Simulation summary

With LAK on r2SCAN geometries, we obtain for a Ga atom (bonded to 5 O; 3.82 Å from the defect) at an O vacancy holding one H (charge -1; as H on metal; the missing O was bonded to 1 In and 2 Ga; nearest metals Ga at 1.9 Å, In at 2.0 Å, Ga at 2.5 Å, Zn at 2.7 Å and In at 3.1 Å) in amorphous In-Ga-Zn oxide (In:Ga:Zn = 1:2:1) (remark: such values missed their lab check; a learned potential made the glass; metals trap two of the electrons, and in HSE06 such forms are almost never as stable as charge +1; includes a lasting rearrangement of the glass) a quadrupole coupling C_Q of ⁷¹Ga of 19.5 MHz.
With B3LYP-D4/C-PCM, we obtain for TS2 for cleavage of the Hf–O bond of the HfO2 model cluster Hf(OH)3-OHf(OH)3 by H3PO4 in water (1 further explicit water, etchant at 1 mol/L, a path on which the metal first binds the new group; at this point: H transfer) a Hf-O distance (bond to the leaving group) of 2.097 Å and a magnitude of the imaginary frequency of 880 cm-1.
Calculations on the reaction Si-H + CH3OH → Si-OCH3 + H2 of one molecule with one Si-H bond in hydrogenated amorphous Si network (H12Si108) in which 10% of the atoms are H (lowest found in a search over such bonds) with PBE0-D3(BJ) on r2SCAN+rVV10 geometries (remark: the same calculation in r2SCAN+rVV10 missed its lab check on reaction energies; a learned potential made the glass; some cells of the glass have a lower form) yield a reaction energy (from the free gas and the empty glass, with the by-product removed to the gas, negative if favourable) of -0.70 eV.
Calculations on atomic N adsorbed on InP(100)-(2×2), ending in P dimers with one H each (coverage 0.72 per nm²) with HSE06-D3//r2SCAN+rVV10 (remark: not checked against measurements; at best metastable, as a reacted form is lower in r2SCAN+rVV10) yield an adsorption energy (negative if bound) of -3.83 eV and an adsorption energy (against half a free N2 molecule) of 1.08 eV.
With rev-vdW-DF2, we obtain for Hf(HCl)(NH)Cl on Hf/N-terminated HfN(100) a Hf-N bond length within the adsorbate of 1.99 Å and a N-H bond length within the adsorbate of 1.02 Å.
With r2SCAN with semicore states, we obtain for an O atom (bonded to 2 In and 1 Ga at 1.81 to 2.18 Å) in amorphous mixed oxide of indium, gallium and zinc in the atomic proportions 2:3:1 (defect-free, quenched sample 7) (remark: such values missed their lab check; a learned potential made the glass) a quadrupole coupling C_Q of ¹⁷O of 4.61 MHz.
With transition-state theory on r2SCAN+rVV10, we obtain for the reaction GaCH3(g) + H* → GaH(CH3)* (insertion in a surface bond) at a surface N atom on H-precovered InN(000-1) (H on three top atoms in four, 1.30 nm² cell) (remark: not checked against measurements) a log10 of the rate constant of crossing the barrier in s⁻¹ (from the adsorbed state, 400 °C) of 4.9, a log10 of the rate constant of crossing the barrier in s⁻¹ (from the adsorbed state, 550 °C) of 6.5 and a log10 of the rate constant of crossing the barrier in s⁻¹ (from the adsorbed state, 700 °C) of 7.5.
Calculations on a Zn atom (bonded to 4 O; 3.28 Å from the defect) at an O vacancy (charge +2; the missing O was bonded to 4 Zn; nearest metals Zn at 2.0 Å, Zn at 2.1 Å, Zn at 2.3 Å, Zn at 2.5 Å and Zn at 3.3 Å) in non-crystalline In-Zn oxide of metal composition In:Zn = 1:5 with HSE06 on r2SCAN geometries (remark: such values missed their lab check; a learned potential made the glass; includes a lasting rearrangement of the glass; the sign means little, as η is near 1) yield a quadrupole coupling C_Q of ⁶⁷Zn of 13.1 MHz.
Calculations on carborundum in P6_3mc (6H polytype, in shear on (0001) along [2-1-10], other stresses relaxed) with r²SCAN yield a shortest Si-C distance (among the unstrained crystal's neighbours, at the highest stress) of 1.81 Å and a longest Si-C distance (among the unstrained crystal's neighbours, at the highest stress) of 2.01 Å.
Calculations on an O atom (bonded to 2 In, 1 Ga and 1 Zn; 3.83 Å from the defect) at interstitial H (charge +1; as a hydroxyl; nearest metals Zn at 2.5 Å, In at 2.6 Å, Zn at 2.7 Å, Ga at 2.9 Å and Zn at 2.9 Å) in amorphous mixed oxide of indium, gallium and zinc in the atomic proportions 2:1:1 with r²SCAN (remark: not checked against measurements; a learned potential made the glass; includes a lasting rearrangement of the glass; without the cell's charged background, about 0.2 eV higher per unit of positive charge; with the core hole its sign may differ) yield an initial-state O 1s binding-energy shift (relative to its element's mean in the defect-free film) of 0.43 eV and an initial-state O 1s binding-energy shift (relative to the same atom without the defect) of 0.04 eV.
Calculations on Mg on C's site next to O on C's site in C in Fd-3m (charge 0, spin 1, about Cs symmetry, nucleus: O with 2 C at 1.42 Å and 1 Mg at 1.73 Å, part of the defect, 2.08 Å from the atom with the most spin) with HSE06 (remark: the ground state is unsure) yield a net p spin on the atom (in its PAW sphere) of 0.066 electrons.
Calculations on an In atom (neighbours O at 2.04, 2.10, 2.12, 2.13 and 2.15 Å; nearest metal In at 3.19 Å; 2.6 Å from the defect) at interstitial H (charge +1; as a hydroxyl; nearest metals In at 2.6 Å, In at 2.8 Å, In at 2.9 Å, In at 2.9 Å and In at 3.1 Å) in amorphous In-Zn oxide (In:Zn = 5:1) with HSE06 ΔSCF on r2SCAN geometries (remark: not checked against measurements; a learned potential made the glass; without the cell's charged background, about 0.2 eV higher per unit of positive charge) yield a core-level In 3d binding-energy shift (relative to its element's mean in the defect-free film) of 0.03 eV.
Calculations on an In atom (bonded to 5 O; 3.09 Å from the defect) at interstitial H (charge +1; as a hydroxyl; nearest metals Ga at 2.4 Å, In at 2.6 Å, Zn at 2.9 Å, In at 3.1 Å and In at 3.2 Å) in amorphous In-Ga-Zn oxide (In:Ga:Zn = 5:1:6) with LAK on r2SCAN geometries (remark: such values missed their lab check, which had only other elements; a learned potential made the glass) yield a quadrupole coupling C_Q of ¹¹⁵In of 212 MHz.
Calculations on a Zn atom (bonded to 5 O; to 4 O without the defect; 3.13 Å from the defect) at interstitial H (charge -1; as a hydroxyl; nearest metals Zn at 2.4 Å, Zn at 2.6 Å, In at 2.7 Å, In at 2.8 Å and In at 2.8 Å) in non-crystalline In-Zn oxide of metal composition In:Zn = 2:1 with HSE06 on r2SCAN geometries (remark: such values missed their lab check; a learned potential made the glass; it may ionize in a larger cell; metals trap two of the electrons, and in HSE06 such forms are almost never as stable as charge +1; the sign means little, as η is near 1) yield a quadrupole coupling C_Q of ⁶⁷Zn of -30.9 MHz.
With r²SCAN, we obtain for P at the Σ11 [1-10] symmetric tilt grain boundary with (332) boundary plane in fcc Cu (substituting for Cu, 3.34 solute atoms per nm²) a shortest P-Cu distance of 2.31 Å, a shortest P-P distance of 2.53 Å, a Bader charge of the P solute of -0.47 e and an expansion normal to the boundary, relative to the clean one of -0.07 Å.
With HSE06 on r2SCAN geometries, we obtain for a single interstitial Rh atom in a-Hf2Si2O5N2 (mean over cells' lowest sites) (remark: not checked against measurements; a learned potential made the glass) a transition level above valence band (+2/+1) of 1.66 eV, a transition level above valence band (+1/0) of 2.43 eV and a transition level above valence band (0/-1) of 2.59 eV.
With optB88-vdW//rev-vdW-DF2, we obtain for Si2Cl6* on acac-precovered CoSi(100) (mixed Co–Si termination, 2.6 acac ligands/nm²) (1.56 nm² cell, acac: acetylacetonate) (remark: the same calculation in rev-vdW-DF2 missed its lab check on clean surfaces) an adsorption energy (negative if bound) of -0.76 eV.
Calculations on vacancy-mediated migration of W in ruthenium monoaluminide in Pm-3m (starting from W on Ru's site and a vacancy of Ru, whose lowest pair has W moved to Al's site, rich limits set by the pure elements or spontaneous vacancies, ignoring other compounds) with r²SCAN (remark: this method missed its lab check; an upper bound; diffusion in real samples may be far faster) yield an activation energy of diffusion with equilibrium vacancies (Ru-rich) of 3.55 eV and an activation energy of diffusion with equilibrium vacancies (Al-rich) of 2.13 eV.
With harmonic transition-state theory on RPBE//rev-vdW-DF2, we obtain for the reaction Ti(C6H6)2* → Ti(cyclo[CCHCHCHCHCH])(C6H6)* + H* on Si-terminated TiSi(210) (axes b < c < a) (remark: an adsorbate's ring lies on the surface, and has nearly left its metal) a log10 of the backward rate constant in s⁻¹ (300 °C, per site at unit coverages) of 8.3.
With ωB97M-V//r2SCAN+rVV10, we obtain for the reaction O-Ti(OiPr)3* → O-TiH(OiPr)2* + Me2C=O (β-hydride elimination; following O-H* + Ti(OiPr)4 → O-Ti(OiPr)3* + iPrOH; the grafted Ti is bonded to one O and one OH of the surface) on hydroxylated anatase TiO2(001), with 4.7 terminal OH per nm² (1.28 nm² cell) (remark: not checked against measurements; the path ends above the lowest product, and the step's own rise may be far lower; the saddle may be that of another motion) an overall barrier (largest rise from any state to a later one, desorption included) of 2.51 eV.
With r2SCAN ΔSCF, we obtain for an O atom (neighbours Zn at 1.86 Å (which has 3 O), Zn at 1.93 Å (4 O), Zn at 1.94 Å (4 O); 3.38 Å from the defect) at an O vacancy with one H 3.9 Å away (charge -1; as H on metal; the missing O was bonded to 2 In and 1 Zn; the metals nearest to the vacant site are Ga at 1.1 Å, Zn at 1.8 Å, Zn at 2.0 Å, In at 3.3 Å and Zn at 3.4 Å) in amorphous In-Ga-Zn oxide (In:Ga:Zn = 3:1:1) (remark: not checked against measurements; a learned potential made the glass; it may ionize in a larger cell; metals trap two of the electrons, and in HSE06 such forms are almost never as stable as charge +1; without the cell's charged background, about 0.2 eV higher per unit of positive charge) a core-level O 1s binding-energy shift (relative to its element's mean in the defect-free film) of -0.53 eV.
With RPBE on rescaled r2SCAN geometries, we obtain for a single Cl atom inserted into amorphous Ti35Al15N50 (in one cell, at the most stable site, with nearby atoms Al 2.30, Ti 2.59, Ti 2.60, Al 2.77 Å away, without zero-point energy) (remark: not checked against measurements; a site's energy may be too low, if the glass itself settled; a cell of the glass isn't fully settled; a most stable site has a host atom moved to another place, and a lower one may have been missed; a learned potential made the glass) a solution energy at the most stable site (per atom, from Cl2 gas) of -1.55 eV.
Calculations on a Si dangling bond (backed by three Si, a model of the Pb1 centre) near the interface of SiO2 on Si(001) (0.6 Å into the Si from interface 2, total charge 0, reaction: Si-H + H2S → Si-SH + H2) with RPBE (remark: one path at one site in one model; not checked against measurements) yield an energy of the transition state relative to the neutral passivated site alone and H2S in the gas of 3.20 eV and an energy of the final state relative to the neutral passivated site alone and H2S in the gas of 1.45 eV.
Calculations on an O atom (bonded to 4 In at 2.09 to 2.40 Å) in amorphous mixed oxide of indium, gallium and zinc in the atomic proportions 3:2:1 (defect-free, quenched sample 7) with LAK on r2SCAN geometries (remark: such values missed their lab check; a learned potential made the glass) yield a quadrupole coupling C_Q of ¹⁷O of -2.15 MHz.
With r2SCAN + T-matrix and Boltzmann transport, we obtain for Ti on Mg's site in MgO in Fm-3m (charge +1, 1 unpaired electron, no free-carrier scattering, 1e20 defects/cm³) (remark: this method missed its lab check on dopants that give free carriers; the defect's scattering is probably a little low; leaves out scattering by the defect's spin or reorientation) a lattice thermal conductivity at 300 K (free paths limited by boundaries to 20 nm) of 18.0 W/(m K), a lattice thermal conductivity at 300 K (free paths limited by boundaries to 100 nm) of 29.1 W/(m K) and a lattice thermal conductivity at 300 K (free paths limited by boundaries to 1000 nm) of 39.6 W/(m K).
With PBEsol, we obtain for the band of the wag of CH2 bonded to two C (one mode per cell) at the reacting site after the step O-H* + O-Si(nPr)Cl2* → (O)2Si(nPr)Cl* + HCl (earlier: Si(nPr)Cl3 binds at O-H and loses Cl as HCl) on a-SiO2 surface at a coverage of 4.1 OH/nm² (1.5 nm² cell) (remark: such values missed their lab check in r2SCAN+rVV10; one small patch, and a learned potential made the glass; the product may have lower forms) a harmonic wavenumber of 1312 cm-1.
With HSE06-D3(BJ)//r2SCAN+rVV10 with a ωB97M-V cluster correction, we obtain for the reaction N-H* + Ti(OMe)4 → N-Ti(OMe)3* + MeOH (first ligand exchange) on β-Si3N4(0001) with 6.0 NH2 and 6.0 NH per nm² (1.50 nm² cell) (remark: r2SCAN+rVV10 missed its lab check on barriers) an activation barrier (from the adsorbed state) of 0.77 eV, a transition-state energy (relative to the separated reactants) of -0.20 eV, a reverse barrier (from the adsorbed products) of 0.41 eV and an overall barrier (largest rise from any state to a later one, desorption included) of 0.88 eV.
With one-shot HSE06 on r2SCAN+rVV10 orbitals and geometries, we obtain for a free-standing (001) film of 6 cation layers cut from polar orthorhombic (Pca21) Hf0.5Zr0.5O2 (polar axis c, Hf and Zr in alternate planes, 1×2 cell, with 2 × (OH⁻ added on the positive face and H⁺ added on the negative face), doped with 1 Zn for Hf and 1 O vacancy per 53 Å² cell, dopants in the outermost cation layer at the polarization's negative face) (remark: not checked against measurements; includes a lasting rearrangement of the host; sensitive to the arrangement of H; the k-mesh can miss a band edge) an ionisation energy (polarization's positive face) of 7.48 eV, an ionisation energy (polarization's negative face) of 7.41 eV, an electron affinity (polarization's positive face) of 2.20 eV, an electron affinity (polarization's negative face) of 2.13 eV and a calculated band gap (counting any surface states) of 5.3 eV.
Calculations on the reaction Ir(EtCp)(cod)* → Ir(cyclo[CCH2CH2CHCHCH2CH2CH])(EtCp)* + H* on Ir(211) precovered with 7.7 NH per nm² (1.82 nm² cell, cod: 1,5-cyclooctadiene) with rev-vdW-DF2 (remark: this method missed its lab check on clean surfaces' barriers; any barrier to entering the layer is left out) yield an energy of the transition state relative to the gas-phase reactant of -0.07 eV.
Calculations on an O atom (bonded to 3 Ga; 2.74 Å from the defect) at interstitial H (charge -1; as a hydroxyl; nearest metals Ga at 2.5 Å, In at 2.7 Å, Ga at 2.7 Å, Ga at 2.9 Å and Ga at 2.9 Å) in non-crystalline In-Ga oxide of metal composition In:Ga = 1:5 with r²SCAN (remark: not checked against measurements; a learned potential made the glass; metals trap two of the electrons, and in HSE06 such forms are almost never as stable as charge +1; without the cell's charged background, about 0.2 eV higher per unit of positive charge; with the core hole its sign may differ) yield an initial-state O 1s binding-energy shift (relative to its element's mean in the defect-free film) of -0.55 eV and an initial-state O 1s binding-energy shift (relative to the same atom without the defect) of 0.00 eV.
Calculations on an O atom (bonded to 2 Al at 1.77 to 1.79 Å and 1 In at 2.09 Å; bonded to the added In; 0.1 Å into the amorphous Al2O3 from the interface) at In on Al's site (charge 0; 0.9 Å into the amorphous Al2O3 from the interface) in a stack of a-Al2O3/a-InGaZn4O7 stack with PBEsol ΔSCF on HSE06 geometries (remark: atoms' shifts narrowly missed their lab check; one small model of the interface) yield a core-level O 1s binding-energy shift (relative to the same atom without the defect) of -0.42 eV, an initial-state part of the O 1s shift (relative to the same atom without the defect) of -0.13 eV and a final-state (screening) part of the O 1s shift (relative to the same atom without the defect) of -0.29 eV.
Calculations on an ordered monolayer of the thiol C11H25NS (R-SH → RS* + ½ H2, R = 11-aminoundecyl) on adsorbate-free Ni(111) surface (5.5 molecules per nm², 2 per cell) with rev-vdW-DF2 (remark: not checked against measurements; uncertain by about 0.2 μB) yield a change in the ferromagnetic slab's spin moment on coating of -0.3 μB per molecule.